(210) slab in vacuum with 16 cation layers cleaved from bulk rock-salt MgO (space group Fm-3m), 2×1 supercell, 4 H2O adsorbed on each surface per 39 Å² cell / r2SCAN on r2SCAN+rVV10 geometries (remark: not checked against measurements) / energy relative to the bulk rock salt (Fm-3m) phase and free H2O at 0 K: -91.5 meV per cation